Simulation summary

Task: estimate the r2SCAN result for an ordered alloy with Sc on 1 of 2 Al sites in AlN (P63mc) (wurtzite structure, neutral AlScN2 cell of symmetry P3m1, Sc fills whole (0001) planes, in shear on (10-10) along [-12-10], other stresses relaxed).
Answer: strain normal to the plane (at 1.4% shear strain) 0.0 %, strain normal to the plane (at 3.5% shear strain) 0.2 %, strain normal to the plane (at 7% shear strain) 0.7 %, strain normal to the plane (at 10.5% shear strain) 1.4 %, strain normal to the plane (at 14% shear strain) 2.4 % and strain normal to the plane (at 16.5% shear strain) 3.2 %

Task: estimate the r2SCAN result for an ordered alloy formed by replacing 1 out of every 16 Si atoms with Pb in Si (Fd-3m) (neutral Si15Pb cell of symmetry F-43m, in shear on (111) along [11-2], other stresses relaxed).
Answer: strain normal to the plane (at 1.4% shear strain) 0.0 %, strain normal to the plane (at 3.5% shear strain) 0.0 %, strain normal to the plane (at 7% shear strain) 0.1 %, strain normal to the plane (at 10.5% shear strain) 0.1 %, strain normal to the plane (at 14% shear strain) 0.1 % and strain normal to the plane (at 17.5% shear strain) 0.1 %